{"compound": "gaseous RuF2(NH2)", "system": "name: amidodifluororuthenium", "method": "ωB97X-D3(BJ)", "remark": "a ground state's spin is unsure", "stockholder (Hirshfeld) charge on Ru [e]": 0.63, "partial charge per F atom (Hirshfeld) [e]": -0.30, "Hirshfeld charge of the amido ligand [e]": -0.01, "Hirshfeld N_α − N_β for the Ru atom": 0.98, "unpaired spin population on each fluorine from Hirshfeld analysis": 0.01, "amido ligand spin population (Hirshfeld)": 0.01}
{"compound": "gas-phase reaction SiF2(CH3)2 → SiF2CH2 + CH4", "method": "transition-state theory on r2SCAN-D4//PBE0-D3(BJ) with Lindemann falloff", "remark": "the same calculation in ωB97M-V missed its lab check on main-group rates", "log10 k(T, p) in s⁻¹ for T = 300 °C, p = 100 Pa, bath gas N2": -19.9}
{"compound": "Ru(0001)-(2×2) with 0.25 ML of O in hcp sites", "system": "C atom (bonded to O and 3 C) of intact adsorbed tBuOH, coverage 0.99 per nm²", "method": "r2SCAN on r2SCAN+rVV10 geometries", "remark": "the hole is probably overscreened in this small cell", "Bader charge on C in the core-hole state, including the charge of the hole [e]": -0.61, "increase in the adsorbate's Bader electron population with the core hole (an overestimate of the charge transfer)": 0.32}
{"compound": "amorphous phase of In-Ga-Zn-O with 1:1:4 cation stoichiometry", "system": "O atom (bonded to 1 In and 3 Zn; 3.00 Å from the defect) at an O vacancy holding two H (charge 0; as two H on metals; the missing O was bonded to 1 Ga and 2 Zn; nearest metals Zn at 1.8 Å, Zn at 1.9 Å, Ga at 2.4 Å, Zn at 3.3 Å and Ga at 3.3 Å)", "method": "HSE06 on r2SCAN geometries", "remark": "such values missed their lab check; a learned potential made the glass", "¹⁷O quadrupolar coupling constant C_Q [MHz]": 1.68}
{"compound": "V_O near the Si4O5N2/Si(001) interface", "system": "4.7 Å into the amorphous Si4O5N2 from interface 1, total charge 0, reaction: among the atoms of Si-Si + H2, a step that breaks H-H and forms Si-H and Si-H", "method": "RPBE", "remark": "one path at one site in one model; may include a change elsewhere in the stack; not checked against measurements", "IS energy referenced to the separated reactants, neutral site and gas-phase H2 [eV]": 0.41, "energy of the final state with respect to the neutral site plus free H2 [eV]": -1.79}
{"compound": "the gas-phase dissociative ionization e⁻ + TeH(SiH3) → TeH + SiH3⁺ + 2 e⁻", "method": "r2SCAN-D4//ωB97X-D3(BJ)", "remark": "not checked against measurements", "thermochemical threshold at 0 K [eV]": 10.86}
{"compound": "monoclinic HfO2", "space_group": "P21/c", "system": "oxygen-site vacancy (VO), on the O site with 4 Hf neighbours at a mean 2.20 Å, net spin 1 μB at charge -1 and 2 μB at charge -2", "method": "HISS", "remark": "the spin is unsure; the host also self-traps holes; such values missed their lab check", "emission FWHM at 0 K for hole capture in charge state -2 [eV]": 0.45}
{"compound": "wurtzite Al0.67Sc0.33N alloyed with Zn and Si at 8.33% and 8.33% of the cation sites, respectively", "system": "stress-free, one quasi-random Al24Sc16Si4Zn4N48 cell", "method": "DFT (r2SCAN)", "basal-plane static dielectric constant at fixed strain": 9.93, "low-frequency dielectric constant for E ∥ c, clamped cell": 13.75}
{"compound": "cyclo[CCCH2CHCHCCHCH] adsorbed on Rh(111)", "method": "optB88-vdW//rev-vdW-DF2", "remark": "the same calculation in rev-vdW-DF2 missed its lab check", "formation energy relative to CH4(g) and H2(g) [eV]": 8.01}
{"compound": "fluorinated bixbyite In2O3(111) with 3.4 F/nm²", "system": "reaction In* + F* + HCl(g) → InCl* + HF(g) at a top In atom (originally bonded to 3 O and 3 F), 1.78 nm² cell", "method": "RPBE//r2SCAN+rVV10", "remark": "not checked against measurements", "reaction energy of the ligand's uptake [eV]": -0.18}
{"compound": "gas-phase dissociation AsHMe2 → AsMe2 + H", "method": "B2GP-PLYP-D3(BJ)//ωB97X-D3(BJ)", "remark": "not checked against measurements", "bond dissociation energy (BDE) at 0 K [eV]": 2.97}
{"compound": "gas-phase dissociation ZrCl2(NMe2)⁻ → ZrCl(NMe2) + Cl⁻", "method": "ωB97M-V//ωB97X-D3(BJ)", "remark": "not checked against measurements; a ground state's spin is unsure", "dissociation energy D_0 [eV]": 2.73}
{"compound": "diamond cubic Si", "space_group": "Fd-3m", "system": "interstitial Mn, in its lowest form at each charge", "method": "hybrid DFT (HSE06)", "remark": "a charge isn't stable at this strain", "formation energy relative to the unstrained crystal at +2% biaxial strain in the (001) plane, most stable orientation, defect charge 0 [meV]": -109}
{"compound": "the gas-phase ion-pair formation e⁻ + CH2FCH2 → CH2F⁺ + CH2⁻ + e⁻", "system": "parent molecule: 2-fluoroethyl radical", "method": "CCSD(T)//ωB97X-D3(BJ)", "remark": "not checked against measurements", "thermochemical threshold at 0 K [eV]": 12.61}
{"compound": "the reaction Ta(N(CH3)2)2(NH2)* → Ta(N(CH3)2)(NH2)* + N(CH3)2* on N-terminated ε-TaN(10-11)", "method": "r2SCAN+rVV10//rev-vdW-DF2", "remark": "the same calculation in rev-vdW-DF2 missed its lab check", "transition-state energy relative to the adsorbed reactant [eV]": 0.74}
{"compound": "interstitial H in a non-crystalline In-Ga-Zn mixed oxide (In:Ga:Zn = 2:1:2 by moles of metal)", "system": "mean over samples", "method": "HSE06 + transition-state theory with r2SCAN prefactors", "remark": "a learned potential made the glass; the activation energy is too high, to judge by measurements", "log10 D (cm²/s) at 100 °C, E_F at the CBM, with trapping in charge state -1": -18.4, "log10 D (cm²/s) at 200 °C, E_F at the CBM, with trapping in charge state -1": -14.8, "log10 D (cm²/s) at 300 °C, E_F at the CBM, with trapping in charge state -1": -12.5, "log10 D (cm²/s) at 400 °C, E_F at the CBM, with trapping in charge state -1": -10.8}
{"compound": "EtSH adsorbed on TiN(111), with a full layer of O in the places of the next N", "system": "coverage 1.08 per nm², intact", "method": "RPA@PBEsol//r2SCAN+rVV10", "remark": "not checked against measurements; an idealized termination", "adsorption energy, defined as E(adsorbate/surface) − E(surface) − E(free adsorbate) [eV]": -0.32}
{"compound": "quartz (SiO2)", "space_group": "P3221", "system": "phosphorus atom occupying an oxygen lattice site (PO), net spin 1 μB at charge +4 and 0 μB at charge +3, in a metastable form at charge +4", "method": "DD-r2SCAN", "remark": "it has rearranged away from the named sites; one charge is never the lowest (negative U); an unsure charge correction", "generalized coordinate change ΔQ, charge states +4/+3 [amu^½ Å]": 14.43, "maximum atomic displacement between charge states +4 and +3 [angstrom]": 1.24}
{"compound": "dissociative attachment process e + BHFCl → Cl⁻ + BHF in the gas phase", "method": "r2SCAN-D4//ωB97X-D3(BJ)", "remark": "not checked against measurements", "thermochemical threshold at 0 K [eV]": 1.65}
{"compound": "Al-doped rutile TiO2 with 2 Al replacing Ti and 1 O vacancy per 16 formula units", "system": "lowest arrangement found, (101) film clamped to the lattice of IrO2, space group P1", "method": "DFT (PBEsol)", "remark": "not checked against measurements; the rutile cell can't hold a distortion that may lower it; functionals give different space groups; for one orientation of the dopants", "energy cost of straining the stress-free cell [meV per formula unit]": 7.6, "in-plane stress (σ_xx + σ_yy)/2 (tensile positive) [GPa]": -2.3, "in-plane strain imposed via the basal lattice parameter (positive = tensile) [%]": -2.35, "in-plane misfit strain from the c lattice constant (tensile positive) [%]": 7.56}
{"compound": "amorphous InGaZnO4 (cooled at 3 K/ps)", "system": "O atom (neighbours Ga at 1.80 Å (which has 4 O), Zn at 1.96 Å (4 O), In at 2.16 Å (5 O)), defect-free, quenched sample 1, 1 eV broadening, energy scale calibrated to ZnO's measured peak", "method": "r2SCAN with half a core hole", "remark": "such values missed their lab check; a learned potential made the glass", "X-ray absorption onset E_onset at the O K edge (0.25 Mb criterion) [eV]": 531.77, "O K-edge XAS intensity-weighted average energy (IWAE, 528–548 eV) [eV]": 538.92, "O K-edge XANES peak energy (peak 1 of 6) [eV]": 533.4, "position of the 2nd of 6 oxygen K-edge absorption peaks [eV]": 535.2, "O K-edge XANES peak position (peak 3 of 6) [eV]": 537.2, "position of the 4th of 6 absorption peaks at the O K edge [eV]": 543.2}
{"compound": "reaction Hf(N(CH3)2)4(NH)* → Hf(N(CH3)2)4* + NH* on Hf/N-terminated HfN(100)", "method": "r2SCAN+rVV10//rev-vdW-DF2", "remark": "the same calculation in rev-vdW-DF2 missed its lab check; the program warned about an electronic state", "transition-state energy relative to the adsorbed reactant [eV]": 2.11}
{"compound": "HfF4(100)", "system": "reaction Hf(acac)3* + F* + Sn(acac)2(g) → Hf(acac)4* + SnF(acac)(g) at a top Hf atom (originally bonded to 6 F), 1.52 nm² cell", "method": "rev-vdW-DF2//r2SCAN+rVV10", "remark": "not checked against measurements; a state may be metastable; crowded by its periodic images", "reaction energy of the ligand's uptake [eV]": 0.52}
{"compound": "an isolated pair of neutral Si and Ba atoms", "system": "lowest electronic state found, spin-unrestricted", "method": "scalar-relativistic r2SCAN", "twice the total spin projection (2S_z) at 1.2 Å": 0.00, "twice the total spin projection (2S_z) at 1.3 Å": 0.00, "twice the total spin projection (2S_z) at 1.4 Å": 0.00, "twice the total spin projection (2S_z) at 1.5 Å": 0.00, "twice the total spin projection (2S_z) at 1.6 Å": 0.00, "twice the total spin projection (2S_z) at 1.8 Å": 0.00}
{"compound": "pair of neutral Na and Tl atoms in vacuum", "system": "lowest electronic state found, relative to the separate atoms", "method": "scalar-relativistic PBE0", "remark": "not checked against measurements; lacks spin-orbit coupling, which matters here", "interaction energy at a separation of 2.6 Å [eV]": -0.208, "interaction energy at a separation of 2.8 Å [eV]": -0.526}
{"compound": "beta-SiC", "system": "bismuth atom occupying a carbon lattice site (BiC)", "method": "G₀W₀@r2SCAN + r2SCAN relaxation energies", "remark": "spin-orbit coupling matters here, and is left out; not converged with the cell's size; not checked against measurements", "(+/2+) double donor level above the valence band [eV]": 0.11}
{"compound": "fcc Cu Σ9 (221)[1-10] symmetrical tilt grain boundary containing Al", "system": "substituting for Cu, 2.61 solute atoms per nm²", "method": "DFT (r2SCAN)", "remark": "the solute's site lies off the boundary plane", "minimum Al-Cu distance [angstrom]": 2.51, "Al solute Bader net charge [e]": 1.68, "GB expansion along the plane normal, referenced to the clean GB [angstrom]": 0.04}
{"compound": "five-coordinate site of GaF3(01-12)", "system": "ligand transfer F* + SiHCl(CH3)2 → Cl* + SiHF(CH3)2, which hands Cl to a top Ga atom (originally bonded to 5 F), 2.01 nm² cell", "method": "transition-state theory on r2SCAN+rVV10", "remark": "this method missed its lab check on barriers", "log10 of the kinetic constant in s⁻¹ for the adsorbed molecule passing over the barrier at 150 °C": 6.2, "log10 of the kinetic constant in s⁻¹ for the adsorbed molecule passing over the barrier at 250 °C": 7.4, "log10 of the kinetic constant in s⁻¹ for the adsorbed molecule passing over the barrier at 350 °C": 8.1}
{"compound": "Hf0.5Zr0.5O2:Si (Pca2₁, Si on 3.12% of cation sites)", "system": "stress-free, one quasi-random Zr16Hf15SiO64 cell", "method": "DFT-LDA", "remark": "not checked against measurements", "a-axis lattice parameter [angstrom]": 5.191, "b [angstrom]": 4.980, "unit-cell edge c [angstrom]": 5.011}
{"compound": "Lu2Ni2In", "space_group": "Cmmm", "system": "r2SCAN structure, axes c < a < b", "method": "LAK + Boltzmann transport with a constant mean free path", "remark": "the same calculation in r2SCAN missed its lab check; so anisotropic that a polycrystal's value can lie far from the mean", "1/(e·abs(mean R_H)) at 295 K [×10²² cm⁻³]": 5.21, "Hall-effect mobility at 295 K per nm of carrier mean free path [cm²/Vs]": 0.912}
{"compound": "pair of neutral Kr and Ru atoms in vacuum", "system": "lowest electronic state found, spin-unrestricted", "method": "scalar-relativistic r2SCAN", "remark": "the basis may hold a barely bound electron too tightly", "spin-squared expectation value ⟨S²⟩ at 0.35 Å": 1.00}
{"compound": "amorphous phase of In-Ga-Zn-O with 2:1:1 cation stoichiometry", "system": "O atom (bonded to 3 In at 2.05 to 2.17 Å), defect-free, quenched sample 2", "method": "r2SCAN with semicore states", "remark": "such values missed their lab check; a learned potential made the glass", "¹⁷O quadrupolar coupling constant C_Q [MHz]": -2.21}